{"formula": "Ta2WZn", "sg": "P4/mmm, No. 123", "xc": "DFT-r2SCAN", "bulk resistivity times mean free path along the axis where the product is largest [×10⁻¹⁶ Ω m²]": 25.1}